First-principles data

compound & system & functional & remark & result \\
\hline
amorphous WN with one W atom replaced by Ti & averaged over sites & r²SCAN & not checked against measurements; a learned potential made the glass & substitutional formation energy referenced to bulk Ti and bulk W -2.57 eV \\
amorphous In-Zn oxide (In:Zn = 1:2) & In atom (bonded to 6 O; 3.35 Å from the defect) at interstitial H (charge +1; as a hydroxyl; nearest metals Zn at 2.5 Å, Zn at 2.6 Å, In at 2.6 Å, In at 2.6 Å and Zn at 2.8 Å) & r²SCAN & such values missed their lab check, which had only other elements; a learned potential made the glass & C_Q(¹¹⁵In) 288 MHz; ηQ 0.45 \\